optB88-vdW//r2SCAN+rVV10 run on a-SiO2 slab with 4.1 surface OH per nm², HfCl4 adsorbed on a full inhibitor layer of butyl(dimethylamino)dimethylsilane (bound by SiMe2(nBu)(NMe2) + H* → SiC6H15* + C2H7N; 2.1 per nm²), lateral cell area: 1.45 nm² (remark: not checked against measurements; one patch of a glass that a learned potential made; the slab has a lower form) finished: molecular adsorption energy (negative if bound) = -0.89 eV